polar orthorhombic (Pca21) Hf0.5Zr0.5O2 with Ga on 6.25% of the cation sites and compensating vacancies on 1.56% of the O sites, (001) film at +1% biaxial strain, one quasi-random Hf15Zr15Ga2O63 cell, uniform polarization reversal with oxygen crossing the cation planes, through Pbcm / r2SCAN+rVV10 (remark: not checked against measurements) / polarisation switching barrier 152.0 meV per formula unit / end-point energy difference of the switching path (final minus initial) at fixed dopant arrangement 6.8 meV per formula unit / P$_{sp}$ (half the switching charge along c) 72.4 μC/cm2
Sb-doped polar orthorhombic HfO$_2$ (Pca2₁) with Sb on 18.8% of cation sites and charge-compensating vacancies on 4.69% of O sites, fully relaxed, one Hf$_{26}$Sb$_6$O$_{61}$ SQS, uniform shift-across (SA) switching path through Pbcm, O passing through the cation planes / r2SCAN+rVV10 (remark: not checked against measurements) / polarisation switching barrier 181.0 meV per formula unit / end-point energy difference of the switching path (final minus initial) at fixed dopant arrangement 57.6 meV per formula unit / P$_{sp}$ (half the switching charge along c) 74.7 μC/cm2
noncentrosymmetric orthorhombic Pca2₁ polymorph of Hf$_{0.5}$Zr$_{0.5}$O$_2$, (111) film, equibiaxial strain -2%, one SQS realization (Hf$_{16}$Zr$_{16}$O$_{64}$), lowest unconstrained path found for polarization switching in 32 f.u. / PBEsol (remark: not checked against measurements) / polarisation switching barrier 25.0 meV per formula unit
wurtzite AlN with Sc on 50% of the cation sites, with the dopants filling whole columns along c, stress-free, Al24Sc24N48 cell, lowest unconstrained path found for polarization reversal in 48 formula units / PBEsol (remark: not checked against measurements) / polarisation switching barrier 11.6 meV per formula unit